- ZrWCoB6 (Pmma): r2SCAN ΔHf -0.48 eV per atom
- LiFeP₂O₇ (C2): PBE+U ΔHf -2.39 eV per atom
- Sc₂ZrO₂S₂ (P6₃/mmc): r2SCAN ΔHf -2.92 eV per atom
- dysprosium selenide (DySe) (Fm-3m): PBE ΔHf -1.75 eV per atom